Calculated properties

r2SCAN meta-GGA gives the (100) surface of AgCd2AlS4 [I-42m] (14.3 Å film) an E_surf of 0.70 J m-2.